First-principles data

compound & space group & case & functional & remark & result & experiment \\
\hline
RbMnSe$_{2}$ & I$\bar{4}$m2 & neutral Rb vacancy (V$_{\mathrm{Rb}}$), periodic cell with 36 atoms & PBEsol+DMFT & - & largest persistent d-electron local moment in the paramagnet 3.879 μ_B; largest equal-time local magnetic moment of any d shell 4.020 μ_B & - \\
VCo$_{8}$ & I4/mmm & neutral interstitial H (H$_{\mathrm{i}}$), periodic cell with 27 atoms & r2SCAN+rVV10 & doubtful & near-Fermi-level density of states (DOS, window half-width ≈ 0.4 eV) 0.823 states/eV per atom; spin polarization ratio near the Fermi energy -59.46 %; total spin magnetic moment of the cell 35.17 μ_B; highest spin magnetic moment among all atomic sites 1.773 μ_B & - \\
TiSnSi$_{2}$O$_{8}$ & Pmmm & - & MACE-MPA-0 (machine-learned potential) & doubtful: the cell and its end members may not have kept one structure & alloy formation enthalpy from the Pmmm parent compounds TiSiO$_{4}$ and SnSiO$_{4}$ 15.65 meV atom⁻¹ & - \\
(1 1 0)-oriented Sc$_{8}$PdCu$_{2}$ surface & C2/m & 8.9 Å thin film & r2SCAN & - & avg. NN distance r$_{NN}$ 2.625 Å; film thickness measured between the outermost atomic centers 8.377 Å; smallest interatomic separation 2.565 Å & - \\
IrGeSe & P2$_{1}$ & - & rev-vdW-DF2 & - & electron band mass 1.19 m₀ & - \\
(1 1 0)-oriented HfRu$_{2}$Ge surface & Fm$\bar{3}$m & 8.8 Å thin film & BLYP & doubtful: it includes the strain energy of another functional's geometry & surface energy 1.41 J/m² & - \\
NbPt2Pd6 & C2/m & (100) surface, 11.1 Å film & PBEsol & - & work function φ 4.83 eV & - \\
Rh$_{3}$CuAl$_{4}$ & Pmmm & neutral Al antisite on the Rh site (Al$_{\mathrm{Rh}}$) (site 1 of 2), periodic cell with 32 atoms & LDA (VWN) & - & near-Fermi-level density of states (DOS, window half-width ≈ 0.4 eV) 0.358 states/eV per atom & - \\
Ca$_{3}$MgF$_{8}$ & Immm & - & PBE0 & - & bulk elastic modulus 73 GPa & - \\
cristobalite-type germania & P4$_{1}$2$_{1}$2 & neutral Ge vacancy (V$_{\mathrm{Ge}}$), periodic cell with 24 atoms & PBEsol+SOC & - & total spin magnetic moment of the cell 4 μ_B; highest spin magnetic moment among all atomic sites 0.813 μ_B; magnitude of the largest atomic orbital magnetic moment 0.001 μ_B & - \\
Mg$_{2}$Ni$_{3}$As & R$\bar{3}$m & neutral Ni vacancy (V$_{\mathrm{Ni}}$), periodic cell with 24 atoms & PBEsol & - & near-Fermi-level density of states (DOS, window half-width ≈ 0.4 eV) 0.504 states/eV per atom & - \\
AgCl & P42/mnm & (100) surface, 7.1 Å film & HSE06 & - & conduction band minimum below the vacuum level 3.88 eV & AgCl (Fm-3m): electron affinity 3 eV \\
(1 0 1)-oriented Rh$_{4}$Ni surface & I4/mmm & 7.9 Å thin film & HSE12s & - & calculated bandgap energy 0.00 eV & - \\
(0 1 0)-oriented RuBiAs surface & P2$_{1}$/c & 9.7 Å thin film & r2SCAN & - & avg. NN distance r$_{NN}$ 2.472 Å; film thickness measured between the outermost atomic centers 8.507 Å; smallest interatomic separation 2.340 Å & - \\
(1 0 0)-oriented CoPdNi surface & C2/m & 15.9 Å thin film & PBEsol & - & work function φ 4.88 eV & - \\
Ru2Co3Ni & P3m1 & (11-20) surface, 5.2 Å film & HSE06 & - & highest spin magnetic moment among all atomic sites 2.138 μ_B & - \\
TiMo$_{2}$Al$_{2}$ & P4/mbm & neutral interstitial B (B$_{\mathrm{i}}$), periodic cell with 30 atoms & HSE06 & - & near-Fermi-level density of states (DOS, window half-width ≈ 0.4 eV) 0.285 states/eV per atom & - \\
RuLaBa$_2$O$_6$ & R$\bar{3}$, #148 & Li$_{Ru}$ center, 1 of 4 replaced & r2SCAN & not the ground state & a-axis length 6.095 Å; unit-cell edge length c 14.65 Å; average of the 6 shortest interatomic distances from the doping site 2.119 Å; volume change per atom 0.153 % & - \\
PbSnSTe & P-1 & I substituting for Te (next to 4 Pb and 2 Sn), 1 in 8 & BLYP & doubtful: it includes the strain energy of another functional's geometry & substitutional energy -0.07 eV & - \\
Nb5Ge2Sb & Fmmm & As substituting for Sb, 1 in 4 & r2SCAN & - & near-Fermi-level density of states (DOS, window half-width ≈ 0.4 eV) 0.528 states/eV per atom & - \\
W$_{3}$Ag & Immm & - & PET-OMat-S (machine-learned potential) & - & Hill shear modulus 74.24 GPa; Hill Young's modulus E$_{H}$ 201.2 GPa; Poisson's ratio (Hill) 0.355; longitudinal wave speed c$_{L}$ in a polycrystal 4.456 km s⁻¹; transverse sound velocity v$_{t}$ of the polycrystalline aggregate 2.114 km s⁻¹; Debye temperature (elastic) 278.2 K & - \\
KAgRuF6 & P312 & neutral H interstitial, 27-atom cell, from the pure elements & r2SCAN & - & formation energy E$_{f}$ -0.10 eV & - \\
(0 0 1)-oriented YGe surface & I4$_{1}$/amd & 21.3 Å thin film & PBEsol & - & surface energy 1.03 J/m² & - \\
TiMo$_{2}$Al & F$\bar{4}$3m & Ga dopant on an Al site (Ga$_{\mathrm{Al}}$), 1 in every 16 substituted & OFR2 & doubtful: it includes the strain energy of another functional's geometry & substitutional energy 0.09 eV & - \\